Relaxed structures from a DFT study of interstitial H near the interface of orthorhombic Hf0.5Zr0.5O2(100) on amorphous Al2O3

They can include metastable forms and reference structures, such as a clean host or a free molecule. Learned potentials proposed many of the starting structures, and made any amorphous part.

A periodic cell (Al54HHf25O181Zr25, charge -1), relaxed in r2SCAN:
286
Lattice="11.3069 0 0 0.0483 11.343 0 0 0 24.4208" pbc="T T T"
O 6.196 1.586 0.057
O 1.394 3.387 0.142
O 3.63 8.169 0.108
O 7.551 8.674 0.119
O 4.491 10.773 0.088
O 4.707 4.468 0.204
O 8.633 6.102 0.152
O 10.095 10.066 0.385
O 9.034 2.17 0.533
O 11.142 6.435 0.505
O 1.819 10.971 0.524
Zr 6.433 11.088 0.915
Zr 4.147 6.374 1.044
Zr 1.913 1.631 1.124
Zr 8.868 4.231 1.132
Zr 11.107 8.3 1.229
Hf 5.545 3.029 1.441
Hf 1.084 5.049 1.403
Hf 7.556 7.193 1.502
Hf 3.26 9.722 1.45
Hf 9.886 0.6 1.55
O 3.791 1.813 1.783
O 8.17 10.935 1.957
O 10.654 4.042 2.067
O 1.553 8.591 2.062
O 5.93 6.145 2.218
O 9.445 7.905 2.414
O 0.421 1.125 2.495
O 7.308 3.401 2.538
O 2.798 5.628 2.516
O 5.096 10.201 2.459
O 6.068 1.208 2.684
O 3.868 7.986 2.72
O 1.633 3.385 2.771
O 8.37 5.654 2.79
O 10.573 10.258 2.866
O 0.375 6.403 3.086
O 7.093 8.523 3.095
O 2.648 10.929 3.115
O 9.396 1.748 3.224
O 4.873 3.92 3.204
Zr 4.349 0.638 3.711
Zr 8.795 9.651 3.704
Zr 11.145 2.887 3.778
Zr 2.113 7.428 3.784
Zr 6.585 5.121 3.863
Hf 7.556 1.835 4.066
Hf 3.071 4.077 4.107
Hf 9.883 6.361 4.066
Hf 5.324 8.654 4.077
Hf 0.804 10.893 4.098
O 3.164 2.013 4.612
O 0.938 8.856 4.643
O 7.708 11.113 4.614
O 9.999 4.33 4.655
O 5.433 6.61 4.684
O 0.136 1.276 5.129
O 2.407 5.819 5.122
O 9.209 8.088 5.084
O 4.677 10.39 5.109
O 6.931 3.523 5.181
O 5.795 1.301 5.365
O 1.305 3.549 5.404
O 8.089 5.823 5.374
O 3.547 8.127 5.367
O 10.354 10.369 5.436
O 8.827 2.017 5.83
O 4.34 4.284 5.832
O 11.122 6.561 5.805
O 6.621 8.851 5.782
O 2.076 11.081 5.828
Zr 1.936 1.786 6.412
Zr 8.735 4.081 6.418
Zr 4.219 6.365 6.406
Zr 10.988 8.63 6.408
Zr 6.496 10.902 6.387
Hf 9.966 0.612 6.731
Hf 5.486 2.87 6.75
Hf 0.957 5.142 6.726
Hf 7.758 7.418 6.705
Hf 3.247 9.698 6.734
O 6.076 6.245 7.235
O 3.775 1.712 7.283
O 10.572 3.986 7.294
O 1.52 8.585 7.289
O 8.299 10.824 7.307
O 0.439 1.107 7.738
O 2.724 5.657 7.714
O 7.249 3.414 7.776
O 9.512 7.943 7.762
O 5.034 10.204 7.782
O 6.134 1.159 8.048
O 8.44 5.674 7.997
O 3.885 7.955 7.975
O 10.619 10.202 8.043
O 1.593 3.393 8.061
O 7.146 8.519 8.406
O 9.379 1.778 8.484
O 4.88 3.973 8.489
O 0.362 6.289 8.452
O 2.665 10.805 8.489
Zr 6.614 5.159 9.026
Zr 2.108 7.398 9.009
Zr 4.374 0.585 9.058
Zr 11.077 2.884 9.069
Zr 8.798 9.721 9.101
Hf 0.8 10.83 9.299
Hf 7.593 1.873 9.446
Hf 3.083 4.014 9.372
Hf 9.875 6.393 9.363
Hf 5.37 8.597 9.382
O 5.346 6.541 9.794
O 3.159 1.972 9.922
O 0.907 8.816 9.921
O 10.037 4.381 9.996
O 7.716 11.209 9.982
O 2.414 5.74 10.246
O 0.159 1.208 10.305
O 6.974 3.598 10.393
O 9.291 8.12 10.426
O 4.715 10.335 10.466
O 8.045 5.89 10.569
O 3.502 8.079 10.631
O 10.287 10.452 10.643
O 5.712 1.339 10.744
O 1.283 3.498 10.742
O 6.791 8.925 10.902
O 8.883 2.076 11.173
O 4.335 4.234 11.223
O 11.106 6.622 11.198
O 2.056 10.938 11.166
Zr 1.843 1.578 11.537
Zr 4.099 6.296 11.613
Zr 8.588 4.217 11.73
Zr 11.033 8.773 11.666
Zr 6.491 10.856 11.748
Hf 0.808 5.085 11.919
Hf 7.866 7.459 11.965
Hf 3.339 9.576 12.08
Hf 9.982 0.653 12.165
Hf 5.335 2.753 12.23
O 5.904 6.848 12.291
O 3.418 1.941 12.735
O 10.438 4.179 12.669
O 2.394 5.917 12.746
O 8.462 10.775 12.723
O 1.473 8.533 12.789
O 0.349 1.661 12.948
O 7.07 3.465 12.997
O 5.063 9.998 13.092
O 11.085 10.369 13.133
O 6.189 0.976 13.249
O 8.27 5.835 13.227
O 9.635 8.108 13.193
O 3.813 7.762 13.373
O 7.221 8.603 13.525
O 9.369 2.075 13.922
O 1.376 3.857 13.906
Al 5.614 7.748 13.875
O 2.795 10.47 13.886
Al 10.935 3.015 13.956
Al 2.121 7.178 14.03
O 4.409 3.732 14.132
Al 8.666 9.551 14.066
Al 2.882 2.855 14.167
Al 1.159 9.911 14.209
Al 7.866 2.833 14.426
O 0.365 6.37 14.39
O 5.809 6.065 14.709
Al 10.226 7.324 14.781
Al 6.446 0.382 14.882
Al 7.634 5.946 14.949
Al 4.197 10.01 14.937
Al 4.45 5.112 15.186
O 1.586 8.412 15.293
O 7.805 10.564 15.32
Al 0.985 4.975 15.393
O 2.763 5.796 15.361
H 7.406 7.564 15.434
O 5.242 8.594 15.386
O 10.039 9.027 15.446
O 2.378 2.049 15.536
O 7.952 4.245 15.496
O 6.991 1.869 15.567
O 10.804 3.923 15.562
O 0.768 10.958 15.664
O 5.02 0.012 15.775
O 9.262 6.345 15.913
Al 1.72 0.85 16.506
O 3.245 9.949 16.495
Al 9.365 4.248 16.598
Al 11.025 9.946 16.628
Al 6.319 8.134 16.767
O 4.484 4.857 16.946
Al 2.243 8.634 16.943
Al 8.268 10.333 17.018
Al 7.396 2.064 17.244
O 9.129 2.477 17.209
O 1.183 5.222 17.231
O 6.727 6.432 17.406
Al 2.953 5.643 17.462
O 7.999 8.659 17.454
Al 4.395 10.964 17.452
O 9.872 10.978 17.456
O 0.557 1.423 17.734
O 7.395 0.359 17.804
Al 8.616 6.9 17.82
O 3.108 7.364 17.757
O 0.744 9.142 17.831
O 5.459 9.368 17.8
O 2.849 0.612 17.86
Al 5.98 4.868 17.913
Al 10.18 1.338 18.058
O 6.455 3.201 18.065
O 8.957 5.079 18.113
O 10.386 7.107 18.382
Al 0.283 5.814 18.659
O 5.099 0.193 18.997
Al 1.701 1.061 19.174
O 3.136 5.313 19.281
Al 0.106 8.313 19.351
Al 6.942 0.056 19.493
O 1.282 6.972 19.531
Al 5.049 9.211 19.487
O 10.167 2.03 19.729
O 5.878 4.978 19.678
O 7.994 6.853 19.746
Al 3.11 7.234 19.744
O 1.681 2.804 19.76
O 10.886 4.675 19.808
O 3.26 9.205 19.775
O 5.003 7.486 19.853
Al 9.069 5.091 19.989
O 0.584 11.174 19.992
O 8.71 0.095 20.198
Al 3.06 3.853 20.228
O 9.89 8.905 20.166
O 4.457 2.807 20.258
O 8.144 3.651 20.347
Al 6.325 6.49 20.346
O 6.44 9.944 20.334
Al 4.511 1.053 20.42
O 6.777 1.596 20.369
Al 0.069 3.114 20.398
Al 6.281 3.365 20.358
O 2.823 0.53 20.513
Al 8.582 1.91 20.659
Al 2.112 10.225 20.733
Al 10.278 10.605 20.668
O 0.894 8.917 20.989
Al 8.938 7.703 21.145
O 9.338 5.985 21.569
O 3.089 7.146 21.807
O 2.518 4.267 21.924
O 5.054 0.275 21.957
O 0.195 2.698 22.112
O 6.451 6.266 22.079
O 7.779 8.715 22.055
Al 6.371 10.255 22.081
O 6.178 3.532 22.213
O 8.711 2.042 22.431
O 0.491 6.344 22.437
Al 0.304 8.105 22.419
O 2.83 10.074 22.407
O 10.349 10.556 22.423
Al 2.151 5.882 22.627
O 5.337 8.882 22.586
Al 3.636 8.533 22.796
Al 1.783 2.947 22.892
O 9.897 7.976 22.911
Al 3.678 0.13 23.077
Al 6.627 7.771 23.128
Al 7.201 2.495 23.297
Al 10.08 5.987 23.29
O 2.74 1.576 23.37
Al 10.172 2.444 23.436
Al 6.052 4.976 23.372
Al 8.877 9.577 23.412
O 7.453 10.857 23.39
O 10.053 4.208 23.764
O 0.842 8.922 23.846
Al 0.274 10.665 23.827
O 11.162 1.081 24.239
O 5.931 6.672 24.332
O 7.125 3.936 24.409
O 2.429 5.817 24.363

A periodic cell (Al54HHf25O181Zr25, charge -1), relaxed in r2SCAN:
286
Lattice="11.3069 0 0 0.0483 11.343 0 0 0 24.4208" pbc="T T T"
O 7.122 3.956 0.005
O 6.199 1.6 0.068
O 3.625 8.184 0.113
O 7.525 8.698 0.118
O 4.493 10.779 0.094
O 1.387 3.409 0.155
O 4.703 4.484 0.215
O 8.626 6.12 0.155
O 10.088 10.079 0.383
O 9.027 2.18 0.525
O 11.135 6.454 0.511
O 1.823 10.984 0.522
Zr 6.434 11.104 0.938
Zr 1.92 1.653 1.133
Zr 8.871 4.246 1.142
Zr 4.149 6.389 1.054
Zr 11.112 8.321 1.238
Hf 1.082 5.069 1.416
Hf 5.55 3.043 1.451
Hf 7.557 7.213 1.505
Hf 3.265 9.735 1.465
Hf 9.89 0.613 1.551
O 3.799 1.824 1.789
O 8.179 10.947 1.961
O 10.66 4.047 2.069
O 1.565 8.594 2.064
O 5.941 6.157 2.22
O 9.45 7.918 2.413
O 0.429 1.133 2.493
O 7.32 3.408 2.545
O 2.807 5.637 2.524
O 5.107 10.211 2.466
O 6.077 1.217 2.691
O 3.882 7.996 2.731
O 1.645 3.394 2.773
O 8.379 5.669 2.793
O 10.591 10.261 2.861
O 0.387 6.409 3.094
O 7.107 8.534 3.107
O 2.66 10.937 3.122
O 9.408 1.753 3.225
O 4.888 3.933 3.212
Zr 4.368 0.638 3.728
Zr 8.818 9.654 3.716
Zr 11.162 2.89 3.784
Zr 2.131 7.429 3.796
Zr 6.603 5.127 3.869
Hf 7.572 1.839 4.076
Hf 3.085 4.082 4.115
Hf 9.894 6.363 4.076
Hf 5.342 8.654 4.095
Hf 0.819 10.895 4.105
O 3.184 2.017 4.616
O 0.958 8.857 4.645
O 7.725 11.113 4.618
O 10.009 4.332 4.652
O 5.454 6.611 4.694
O 0.16 1.276 5.13
O 2.427 5.82 5.13
O 9.231 8.092 5.089
O 4.702 10.39 5.122
O 6.954 3.528 5.185
O 5.816 1.302 5.367
O 1.324 3.549 5.398
O 8.108 5.83 5.385
O 3.573 8.124 5.384
O 10.377 10.369 5.434
O 8.848 2.012 5.834
O 4.362 4.282 5.84
O 11.141 6.557 5.808
O 6.64 8.846 5.805
O 2.103 11.075 5.833
Zr 1.965 1.786 6.416
Zr 8.761 4.081 6.427
Zr 4.25 6.359 6.424
Zr 11.014 8.626 6.413
Zr 6.525 10.903 6.403
Hf 9.992 0.611 6.737
Hf 0.98 5.139 6.732
Hf 7.775 7.415 6.729
Hf 5.519 2.871 6.76
Hf 3.274 9.694 6.751
O 3.808 1.703 7.292
O 10.603 3.967 7.284
O 6.099 6.246 7.258
O 1.552 8.568 7.288
O 8.336 10.803 7.304
O 0.472 1.096 7.733
O 2.753 5.649 7.721
O 7.287 3.405 7.778
O 9.537 7.941 7.768
O 5.069 10.19 7.798
O 6.178 1.147 8.037
O 1.638 3.377 8.039
O 8.467 5.665 8.001
O 3.913 7.949 8.008
O 10.667 10.193 8.034
O 9.416 1.75 8.503
O 4.926 3.961 8.496
O 0.387 6.275 8.453
O 7.176 8.499 8.46
O 2.7 10.797 8.5
Zr 2.13 7.382 9.017
Zr 4.42 0.57 9.057
Zr 11.124 2.868 9.068
Zr 6.666 5.141 9.061
Zr 8.868 9.706 9.1
Hf 0.836 10.819 9.308
Hf 3.122 3.99 9.367
Hf 9.89 6.365 9.384
Hf 5.4 8.561 9.418
Hf 7.63 1.853 9.46
O 5.381 6.521 9.833
O 3.232 1.951 9.944
O 0.946 8.805 9.913
O 10.08 4.355 9.977
O 7.722 11.157 9.97
O 0.205 1.19 10.3
O 2.445 5.72 10.253
O 7.047 3.582 10.382
O 9.314 8.11 10.43
O 4.741 10.317 10.515
O 8.082 5.889 10.591
O 10.321 10.43 10.64
O 5.757 1.332 10.706
O 1.36 3.458 10.683
O 3.53 8.043 10.674
O 6.785 8.885 11.006
O 8.871 1.98 11.236
O 4.352 4.223 11.214
O 11.151 6.619 11.17
O 2.106 10.896 11.194
Zr 1.872 1.541 11.54
Zr 4.122 6.261 11.661
Zr 11.07 8.759 11.658
Zr 6.524 10.85 11.71
Zr 8.629 4.128 11.815
Hf 0.874 5.072 11.819
Hf 7.893 7.427 11.979
Hf 3.39 9.522 12.121
Hf 5.282 2.701 12.222
Hf 10.005 0.602 12.263
O 5.907 6.857 12.346
O 10.631 4.049 12.515
O 8.435 10.647 12.714
O 3.391 1.956 12.796
O 2.38 5.894 12.778
O 1.516 8.521 12.798
O 0.421 1.627 12.955
O 6.953 3.365 13.006
O 9.685 8.092 13.146
O 11.129 10.338 13.137
O 6.052 0.871 13.21
O 8.288 5.788 13.164
O 5.199 9.76 13.186
O 3.809 7.701 13.451
H 9.01 3.858 13.624
Al 10.926 2.977 13.936
Al 5.621 7.826 13.897
O 7.382 8.274 13.858
O 2.874 10.454 13.899
O 9.479 1.757 14.006
O 1.363 3.838 14.018
O 4.37 3.821 14.13
Al 2.108 7.157 14.071
Al 8.666 9.509 14.105
Al 2.879 2.881 14.229
Al 1.212 9.917 14.209
Al 8.01 2.817 14.341
O 0.308 6.385 14.492
Al 6.428 0.375 14.847
Al 7.644 5.763 14.809
O 5.896 6.121 14.802
Al 10.167 7.355 14.754
Al 4.233 9.984 15.001
Al 4.461 5.184 15.195
O 1.588 8.436 15.301
O 7.782 10.567 15.279
Al 0.926 4.961 15.418
O 2.753 5.845 15.399
O 10.025 9.054 15.427
O 7.048 1.851 15.466
O 5.268 8.554 15.501
O 2.455 2.03 15.603
O 10.718 3.915 15.577
O 7.92 4.182 15.587
O 0.774 10.973 15.651
O 5.043 0.004 15.819
O 8.922 6.608 15.777
Al 1.682 0.868 16.53
O 3.24 9.969 16.517
Al 11.008 9.97 16.601
Al 9.315 4.047 16.684
O 4.454 4.886 16.951
Al 6.117 8.168 16.999
Al 2.221 8.665 16.953
Al 8.21 10.334 16.972
Al 7.319 2.028 17.171
O 1.152 5.221 17.236
O 9.069 2.374 17.294
Al 2.92 5.675 17.448
O 6.646 6.479 17.427
O 7.853 8.658 17.352
O 9.818 10.929 17.459
Al 4.351 11.017 17.496
O 0.486 1.407 17.748
Al 8.552 6.914 17.7
O 7.306 0.332 17.762
O 3.088 7.397 17.775
O 0.725 9.188 17.825
O 2.785 0.607 17.904
Al 5.953 4.86 17.894
O 5.336 9.435 17.929
O 6.418 3.192 18.003
O 8.96 5.11 18.041
Al 10.123 1.246 18.168
O 10.335 7.166 18.27
Al 0.215 5.858 18.61
O 5.059 0.301 19.019
Al 1.639 1.093 19.193
O 3.101 5.356 19.287
Al 0.049 8.35 19.315
Al 6.889 0.117 19.474
O 1.214 7.006 19.501
Al 4.987 9.244 19.614
O 5.857 4.977 19.66
O 7.974 6.848 19.729
O 10.175 2.092 19.77
O 1.655 2.851 19.75
O 10.842 4.734 19.787
Al 3.056 7.25 19.752
O 3.209 9.22 19.84
O 4.979 7.503 19.87
Al 9.029 5.144 19.968
O 0.526 11.197 19.994
O 8.728 0.159 20.084
O 9.833 8.919 20.142
Al 3.035 3.893 20.23
O 4.429 2.845 20.295
O 8.116 3.697 20.319
Al 6.3 6.489 20.338
O 6.783 1.631 20.392
Al 0.058 3.192 20.411
Al 6.258 3.386 20.395
O 6.412 10.017 20.356
O 2.755 0.565 20.542
Al 4.438 1.094 20.453
Al 8.578 1.966 20.647
Al 10.235 10.612 20.667
Al 2.051 10.254 20.758
O 0.83 8.945 20.982
Al 8.905 7.716 21.146
O 9.309 6.003 21.57
O 3.041 7.175 21.808
O 2.503 4.297 21.931
O 5.005 0.307 21.973
O 7.747 8.729 22.049
O 0.195 2.748 22.119
O 6.42 6.28 22.075
Al 6.331 10.306 22.105
O 6.181 3.55 22.235
O 8.711 2.072 22.42
O 0.466 6.352 22.44
Al 0.277 8.112 22.414
O 2.785 10.101 22.426
O 10.299 10.577 22.419
Al 2.128 5.903 22.643
O 5.299 8.906 22.562
Al 3.596 8.556 22.805
Al 1.777 2.977 22.906
O 9.871 7.995 22.9
Al 3.643 0.145 23.111
Al 6.593 7.795 23.119
Al 7.214 2.511 23.319
Al 10.058 6.003 23.294
O 2.732 1.607 23.386
Al 10.17 2.464 23.434
Al 6.047 4.995 23.387
Al 8.855 9.594 23.413
O 7.44 10.882 23.388
O 10.039 4.226 23.768
O 0.823 8.935 23.835
Al 0.26 10.678 23.822
O 11.159 1.094 24.228
O 5.923 6.691 24.331
O 2.424 5.838 24.372

A periodic cell (Al54HHf25O181Zr25, charge -1), relaxed in r2SCAN:
286
Lattice="11.3069 0 0 0.0483 11.343 0 0 0 24.4208" pbc="T T T"
O 6.174 1.593 0.056
O 1.349 3.4 0.145
O 8.591 6.119 0.142
O 3.591 8.178 0.105
O 7.495 8.708 0.13
O 4.457 10.783 0.09
O 4.681 4.483 0.211
O 10.066 10.074 0.369
O 11.106 6.441 0.512
O 1.796 10.969 0.515
O 9.043 2.186 0.556
Zr 6.418 11.089 0.913
Zr 4.123 6.383 1.044
Zr 1.897 1.644 1.112
Zr 8.847 4.241 1.125
Zr 11.091 8.311 1.214
Hf 5.533 3.036 1.437
Hf 1.056 5.062 1.409
Hf 9.877 0.602 1.539
Hf 7.529 7.203 1.497
Hf 3.243 9.726 1.453
O 3.774 1.819 1.779
O 8.159 10.945 1.956
O 10.632 4.052 2.074
O 1.541 8.581 2.055
O 5.915 6.144 2.224
O 9.434 7.91 2.407
O 0.413 1.126 2.484
O 7.302 3.401 2.538
O 2.787 5.627 2.52
O 5.088 10.2 2.458
O 6.058 1.211 2.681
O 3.862 7.988 2.723
O 1.623 3.387 2.767
O 8.358 5.663 2.788
O 10.577 10.252 2.854
O 0.371 6.397 3.098
O 7.09 8.525 3.105
O 2.643 10.926 3.117
O 9.396 1.737 3.23
O 4.87 3.918 3.208
Zr 4.35 0.633 3.709
Zr 8.8 9.647 3.697
Zr 11.14 2.884 3.771
Zr 2.111 7.421 3.782
Zr 6.584 5.118 3.86
Hf 7.556 1.831 4.06
Hf 3.066 4.075 4.101
Hf 9.875 6.358 4.062
Hf 5.323 8.651 4.081
Hf 0.802 10.89 4.093
O 3.167 2.009 4.608
O 0.945 8.853 4.641
O 7.71 11.105 4.612
O 9.997 4.327 4.656
O 5.439 6.608 4.689
O 0.148 1.271 5.126
O 2.414 5.816 5.125
O 9.216 8.087 5.084
O 4.687 10.386 5.114
O 6.942 3.519 5.181
O 5.801 1.297 5.36
O 1.311 3.544 5.399
O 8.093 5.824 5.377
O 3.555 8.121 5.374
O 10.365 10.363 5.428
O 8.834 2.007 5.83
O 4.35 4.278 5.831
O 11.127 6.554 5.807
O 6.623 8.841 5.799
O 2.087 11.07 5.83
Zr 1.956 1.78 6.403
Zr 8.753 4.076 6.415
Zr 4.233 6.358 6.406
Zr 11.011 8.623 6.401
Zr 6.514 10.897 6.386
Hf 9.983 0.607 6.722
Hf 5.503 2.867 6.743
Hf 0.969 5.136 6.721
Hf 7.772 7.415 6.709
Hf 3.265 9.691 6.738
O 6.091 6.241 7.244
O 3.797 1.699 7.281
O 10.593 3.967 7.29
O 1.544 8.57 7.288
O 8.323 10.802 7.301
O 0.463 1.098 7.734
O 2.742 5.647 7.712
O 7.272 3.402 7.777
O 9.533 7.939 7.763
O 5.06 10.191 7.793
O 6.159 1.145 8.033
O 1.624 3.379 8.049
O 8.464 5.664 7.988
O 3.914 7.947 7.994
O 10.657 10.193 8.033
O 7.175 8.497 8.447
O 9.408 1.752 8.481
O 4.907 3.967 8.486
O 0.387 6.277 8.451
O 2.695 10.795 8.495
Zr 6.637 5.156 9.022
Zr 2.136 7.378 9.012
Zr 4.405 0.572 9.051
Zr 11.12 2.851 9.057
Zr 8.851 9.707 9.092
Hf 0.833 10.81 9.302
Hf 7.616 1.853 9.429
Hf 3.109 4.001 9.366
Hf 9.898 6.386 9.357
Hf 5.398 8.579 9.403
O 5.378 6.534 9.816
O 3.203 1.96 9.918
O 0.943 8.797 9.916
O 10.064 4.356 9.976
O 7.727 11.176 9.963
O 2.451 5.723 10.245
O 0.21 1.184 10.306
O 7.002 3.582 10.389
O 9.322 8.108 10.425
O 8.071 5.891 10.547
O 4.755 10.327 10.498
O 10.323 10.427 10.635
O 5.751 1.342 10.723
O 1.323 3.47 10.72
O 3.535 8.063 10.655
O 6.813 8.902 10.988
O 8.904 2.019 11.153
O 4.374 4.235 11.222
O 11.13 6.59 11.193
O 2.119 10.909 11.182
Zr 1.909 1.548 11.541
Zr 4.123 6.281 11.642
Zr 8.65 4.172 11.668
Zr 11.086 8.748 11.672
Zr 6.526 10.868 11.722
Hf 0.838 5.044 11.902
Hf 7.911 7.436 11.968
Hf 3.402 9.538 12.116
Hf 10.018 0.609 12.173
Hf 5.397 2.766 12.22
O 5.936 6.855 12.324
O 10.481 4.095 12.641
O 3.476 1.979 12.739
O 2.369 5.96 12.725
O 8.464 10.671 12.695
O 1.525 8.539 12.801
O 0.415 1.606 12.932
O 7.153 3.412 13.003
O 8.364 5.736 13.099
O 5.204 9.843 13.149
O 11.126 10.357 13.129
O 6.162 0.95 13.233
O 9.715 8.083 13.167
O 3.847 7.732 13.414
O 7.399 8.309 13.812
O 9.431 1.941 13.881
Al 10.999 2.94 13.925
O 1.433 3.87 13.855
Al 5.65 7.812 13.888
O 2.872 10.473 13.891
O 4.497 3.802 14.115
Al 2.164 7.138 14.095
Al 8.707 9.529 14.096
Al 2.958 2.923 14.161
Al 1.213 9.922 14.211
Al 7.979 2.764 14.412
O 0.35 6.343 14.551
Al 7.729 5.78 14.747
O 5.984 6.122 14.765
Al 10.227 7.365 14.798
Al 6.428 0.402 14.877
Al 4.213 10.004 15.005
Al 4.572 5.166 15.216
O 2.884 5.829 15.311
O 1.617 8.433 15.294
O 7.819 10.619 15.265
O 8.153 4.197 15.437
Al 1.003 4.878 15.441
O 10.065 9.086 15.424
O 2.413 2.107 15.522
O 10.864 3.733 15.519
O 5.281 8.596 15.454
O 7.008 1.888 15.552
O 0.794 11 15.653
O 5.025 0.024 15.809
O 8.905 6.67 15.754
Al 1.678 0.95 16.498
O 3.233 9.965 16.526
Al 11.038 9.993 16.616
Al 9.447 4.142 16.72
O 4.642 4.89 16.962
Al 6.107 8.26 16.973
Al 2.232 8.636 16.967
Al 8.245 10.382 16.967
O 1.409 5.111 17.216
H 10.542 5.19 17.154
Al 7.347 2.05 17.255
O 9.09 2.441 17.296
O 7.85 8.734 17.337
O 6.579 6.626 17.411
Al 3.098 5.628 17.509
Al 4.329 11.044 17.497
O 9.85 10.978 17.451
O 0.5 1.464 17.737
Al 8.446 6.959 17.724
O 7.335 0.347 17.788
O 3.127 7.376 17.768
O 0.698 9.121 17.811
O 2.784 0.668 17.86
Al 6.252 4.9 17.912
O 5.309 9.475 17.924
O 8.404 5.081 18.044
Al 10.143 1.3 18.136
O 6.394 3.141 18.114
O 10.213 7.11 18.304
Al 0.16 5.747 18.413
O 5.051 0.329 19.001
Al 1.638 1.112 19.185
O 3.176 5.36 19.339
Al 11.304 8.247 19.296
O 1.161 6.901 19.401
Al 6.864 0.092 19.487
Al 4.932 9.232 19.597
O 10.707 4.683 19.655
O 5.921 5.001 19.658
Al 3.002 7.224 19.739
O 10.151 2.018 19.784
O 1.617 2.866 19.772
O 7.888 6.936 19.751
O 3.153 9.218 19.786
Al 8.921 5.137 19.93
O 4.912 7.514 19.908
O 0.521 11.18 19.969
O 8.668 0.106 20.147
O 9.818 8.906 20.139
Al 3.017 3.892 20.247
O 4.406 2.844 20.291
Al 6.243 3.368 20.325
O 8.112 3.641 20.35
O 6.742 1.597 20.431
Al 11.295 3.203 20.382
Al 6.241 6.52 20.362
O 6.346 10 20.354
O 2.749 0.552 20.514
Al 4.437 1.097 20.451
Al 10.22 10.596 20.642
Al 8.547 1.913 20.675
Al 2.01 10.237 20.72
O 0.821 8.879 20.937
Al 8.857 7.722 21.127
O 9.26 6 21.534
O 2.984 7.174 21.807
O 2.474 4.29 21.943
O 4.975 0.302 21.979
O 0.14 2.765 22.102
O 6.376 6.295 22.095
O 7.716 8.744 22.06
Al 6.301 10.297 22.1
O 6.137 3.563 22.203
O 8.669 2.04 22.45
O 0.421 6.333 22.431
Al 0.242 8.099 22.387
O 2.743 10.093 22.4
O 10.305 10.552 22.399
Al 2.087 5.895 22.642
O 5.263 8.909 22.581
Al 3.555 8.55 22.794
Al 1.725 2.968 22.887
O 9.837 7.98 22.896
Al 3.603 0.134 23.095
Al 6.561 7.805 23.131
Al 7.141 2.509 23.267
Al 10.011 5.995 23.26
O 2.683 1.595 23.371
Al 10.135 2.459 23.432
Al 6.019 4.991 23.371
Al 8.833 9.588 23.401
O 7.412 10.88 23.387
O 9.999 4.225 23.756
O 0.798 8.916 23.814
Al 0.243 10.666 23.801
O 11.139 1.082 24.208
O 7.095 3.938 24.407
O 2.393 5.834 24.371
O 5.902 6.698 24.351
